Cu6InO8Cl in Fm-3m, neutral vacant O site (Va_O), 32 atoms per supercell, pure elements as reference by r²SCAN → formation enthalpy 2.41 eV
RbLiHgF6 in P312, neutral interstitial F (F_i), 27 atoms per supercell, pure elements as reference by GGA-PBEsol → formation enthalpy -0.17 eV
Sn3Si3CGe5 in Cm, neutral Sn-on-Si antisite (site 1 of 3), 36-atom cell, from the pure elements by PET-OMat-S (machine-learned potential) → formation enthalpy 0.38 eV
Cd7HgS7Se in R3m, neutral Se-on-S antisite (Se_S) (site 6 of 7), 48 atoms per supercell, pure elements as reference by PET-MAD-S 1.6 (machine-learned potential) → formation enthalpy 0.15 eV